* low-cristobalite SiO2(101) carrying 4.9 single silanol (≡Si–OH) sites per nm², etch step (*O)2HfF2 + HF(g) + H2O(g) → (*O)HfF3 + *OH + H2O(g) (HF breaking the Hf-O back bond, with H2O as the proton's relay; once the site has reacted with 1 HF; Hf in place of the reacting Si atom; the site also has a dative bond to *OH), 1.63 nm² cell: HSE06-D3(BJ)//r2SCAN+rVV10 (remark: not checked against measurements) co-adsorption energy of both molecules before reaction (negative if bound) -1.43 eV, reaction energy (from the separated reactants to the separated products) -0.45 eV, reaction energy (from the separated reactants to the adsorbed products, before desorption) -0.96 eV, desorption energy of the gaseous product 0.51 eV
* (110)-oriented silicon in which every top surface atom carries one H atom, etch step (*Si)SiF3 + HF(g) + HF(g) → *SiH + HF(g) + SiF4(g) (HF breaking the last Si-Si back bond, with a second HF as the proton's relay; once the site has reacted with 2 HF), 1.25 nm² cell: HSE06-D3(BJ)//r2SCAN+rVV10 with a CCSD(T) cluster correction (remark: not checked against measurements) co-adsorption energy of both molecules before reaction (negative if bound) -0.53 eV